Simulation summary

Q: What does r2SCAN+U give for orthorhombic Sr3AgFe2O8 (No. 25)?
A: The product of resistivity and electron mean free path along the least favourable axis is 101 ×10⁻¹⁶ Ω m².

Q: What does DFT-r2SCAN give for orthorhombic SrNi10P6 (No. 62)?
A: The interband contribution to ε_2 at 3 eV is 9.5 and the interband contribution to ε_2 at 5 eV is 6.8.